Simulation summary

Li2AuIn (F-43m) | PBEsol | total EPC strength λ 0.444 | mean free path of electrons at room temperature 11.21 nm
Sr2TaNbF14 (Pm), (001) biaxial strain, ε_∥ = +1.5%, ε_⊥ = 0 | PBEsol (remark: without LO-TO splitting) | maximum zone-center phonon frequency (no LO-TO splitting) 639 cm-1
MgIr2In (P4/mmm) | PET-OMat-S (machine-learned potential) | K_0 167 GPa
SnGe4 (R3m) | PBEsol+SOC | DOS within ~0.2 eV of E_F 0.056 states/eV per atom
CaMg2S3 (C2/m) | PBEsol | cell parameter a 6.534 angstrom | b 3.773 angstrom | cell length c 9.238 angstrom | ρ_calc 2.696 g/cm^3 | mean NN distance 2.640 angstrom | average distance from S to its 6 nearest neighbors 2.669 angstrom
TiNiGe (Pnma), -2% uniaxial strain along [010] | r2SCAN | E(ε) − E(0) 3.209 meV/atom | σ (uniaxial, tension positive) -3.688 GPa
NbBS (R-3m) | SCAN+rVV10 | DOS within ~0.2 eV of E_F 0.187 states/eV per atom
chalcopyrite magnesium germanium phosphide, under uniaxial strain of +2.4% in the [001] direction | r2SCAN | E(ε) − E(0) 1.851 meV/atom | σ (uniaxial, tension positive) 1.163 GPa
LuZrGe4 (Pm) | PBEsol (remark: doubtful: it relaxed to a cell whose proportions differ from the given one's by over 8%) | E_f -0.68 eV/atom
TiMoAu (P4/nmm) | HISS+SOC | DOS within ~0.2 eV of E_F 0.344 states/eV per atom
GaAlB2Sb4 (Cm) | AM05 | E_f 0.23 eV/atom
Nb2FePtSn2 (I-42d), biaxial ε_∥ = +1.5%, (100) plane | r2SCAN (remark: without LO-TO splitting) | maximum zone-center phonon frequency (no LO-TO splitting) 263 cm-1
K3LuBr6 (C2/m) | HSE06 | calculated energy gap 5.53 eV
Mg2VN3 (C2/c) | mTASK | hole eff. mass (directional harmonic avg.) 0.492 m₀
CdAgPt2In2 (P-4m2) | PET-OMAD-S (machine-learned potential) | min. optical phonon freq. at Γ (imag. as negative) 52.93 cm-1
zincblende aluminium phosphide, under uniaxial strain of +2.4% in the [111] direction | PBEsol | mean atomic volume 20.8 A^3/atom